{"formula": "HfZrO4", "sg": "No. 7", "case": "substitutional Sr impurity at the Hf site complexed with a substitutional W impurity at the Hf site, chemically ordered alloy", "xc": "HSE", "remark": "some electrons of Sr_Hf–W_Hf(-6) may be the host's own; Sr_Hf–W_Hf(-6) may not be converged; some electrons of W_Hf(-4) may be the host's own", "binding energy (positive if they attract) (Sr_Hf(-2) + W_Hf(-4) → Sr_Hf–W_Hf(-6)) [eV]": -0.58}
{"formula": "monoclinic HfO2", "sg": "No. 14", "case": "substitutional Ba impurity at the Hf site complexed with a substitutional Ti impurity at the Hf site", "xc": "r²SCAN", "remark": "the host may rearrange around Ba_Hf–Ti_Hf(0); the host may rearrange around Ba_Hf(0)", "binding energy (positive if they attract) (Ba_Hf(0) + Ti_Hf(0) → Ba_Hf–Ti_Hf(0)) [eV]": 1.00}
{"formula": "4H-SiC", "sg": "No. 186", "case": "carbon divacancy", "xc": "HSE", "binding energy (positive if they attract) (v_C(+2) + v_C(+2) → v_C–v_C(+4)) [eV]": -1.39, "binding energy (positive if they attract) (v_C(+1) + v_C(+2) → v_C–v_C(+3)) [eV]": -0.10, "binding energy (positive if they attract) (v_C(+1) + v_C(+1) → v_C–v_C(+2)) [eV]": 1.12, "binding energy (positive if they attract) (v_C(0) + v_C(+1) → v_C–v_C(+1)) [eV]": 1.58, "binding energy (positive if they attract) (v_C(0) + v_C(0) → v_C–v_C(0)) [eV]": 1.66, "binding energy (positive if they attract) (v_C(-1) + v_C(0) → v_C–v_C(-1)) [eV]": 2.01}
{"formula": "theta-Al2O3", "case": "substitutional Mg impurity at the Al site complexed with an interstitial H atom", "xc": "r²SCAN", "binding energy (positive if they attract) (Mg_Al(-1) + H_i(+1) → Mg_Al–H_i(0)) [eV]": 0.85, "binding energy (positive if they attract) (Mg_Al(-1) + H_i(-1) → Mg_Al–H_i(-2)) [eV]": -0.41}
{"formula": "alpha-quartz SiO2", "sg": "No. 154", "case": "substitutional C impurity at the O site complexed with a substitutional Zr impurity at the Si site", "xc": "r²SCAN", "binding energy (positive if they attract) (C_O(0) + Zr_Si(0) → C_O–Zr_Si(0)) [eV]": -0.52}
{"formula": "hexagonal La2O3", "case": "substitutional N impurity at the O site complexed with a substitutional Sr impurity at the La site", "xc": "HSE", "binding energy (positive if they attract) (N_O(0) + Sr_La(-1) → N_O–Sr_La(-1)) [eV]": -0.01, "binding energy (positive if they attract) (N_O(-1) + Sr_La(-1) → N_O–Sr_La(-2)) [eV]": -0.23}
{"formula": "GaSb", "case": "Ga-on-Sb antisite defect complexed with a substitutional Si impurity at the Sb site", "xc": "HSE", "binding energy (positive if they attract) (Ga_Sb(-2) + Si_Sb(-1) → Ga_Sb–Si_Sb(-3)) [eV]": -0.45}
{"formula": "cubic CaF2", "case": "Ca-site vacancy complexed with an interstitial H atom", "xc": "HSE", "binding energy (positive if they attract) (v_Ca(-1) + H_i(+1) → v_Ca–H_i(0)) [eV]": 1.83, "binding energy (positive if they attract) (v_Ca(-2) + H_i(+1) → v_Ca–H_i(-1)) [eV]": 2.17}
{"formula": "monoclinic ZrO2", "sg": "No. 14", "case": "substitutional Si impurity at the Zr site complexed with an interstitial F atom", "xc": "PBE0", "remark": "the host may rearrange around Si_Zr–F_i(0); Si_Zr–F_i can rearrange into a lower defect; the host may rearrange around F_i(0); F_i can rearrange into a lower defect", "binding energy (positive if they attract) (Si_Zr(0) + F_i(0) → Si_Zr–F_i(0)) [eV]": 0.80}
{"formula": "wurtzite GaN", "sg": "P63mc", "case": "C on Ga's site next to a vacancy of Ga", "xc": "HSE", "binding energy (positive if they attract) (C_Ga(+1) + v_Ga(+1) → C_Ga–v_Ga(+2)) [eV]": 1.11, "binding energy (positive if they attract) (C_Ga(+1) + v_Ga(0) → C_Ga–v_Ga(+1)) [eV]": 1.33, "binding energy (positive if they attract) (C_Ga(+1) + v_Ga(-1) → C_Ga–v_Ga(0)) [eV]": 1.91, "binding energy (positive if they attract) (C_Ga(+1) + v_Ga(-2) → C_Ga–v_Ga(-1)) [eV]": 2.18, "binding energy (positive if they attract) (C_Ga(+1) + v_Ga(-3) → C_Ga–v_Ga(-2)) [eV]": 2.43}
{"formula": "zinc-blende SiGe", "case": "substitutional B impurity at the Ge site complexed with a substitutional B impurity at the Si site, chemically ordered alloy", "xc": "HSE", "remark": "B_Si(-1) can rearrange into a lower defect", "binding energy (positive if they attract) (B_Ge(-1) + B_Si(-1) → B_Ge–B_Si(-2)) [eV]": -0.92}
{"formula": "β-Ga2O3", "sg": "No. 12", "case": "substitutional C impurity at the O site complexed with a substitutional Sn impurity at the Ga site", "xc": "PBE0", "binding energy (positive if they attract) (C_O(0) + Sn_Ga(+1) → C_O–Sn_Ga(+1)) [eV]": 0.25, "binding energy (positive if they attract) (C_O(-2) + Sn_Ga(+1) → C_O–Sn_Ga(-1)) [eV]": 1.55}
{"formula": "GaAs", "case": "substitutional S impurity at the As site complexed with a substitutional Te impurity at the As site", "xc": "HSE", "remark": "the host may rearrange around S_As–Te_As(0)", "binding energy (positive if they attract) (Fermi level at the conduction band's bottom) [eV]": 0.03, "binding energy (positive if they attract) (between neutral defects) [eV]": 0.03}
{"formula": "Si", "case": "substitutional Ge complexed with an interstitial Cl atom", "xc": "HSE", "binding energy (positive if they attract) (Ge_Si(0) + Cl_i(+1) → Ge_Si–Cl_i(+1)) [eV]": -0.02, "binding energy (positive if they attract) (Ge_Si(0) + Cl_i(0) → Ge_Si–Cl_i(0)) [eV]": -0.03}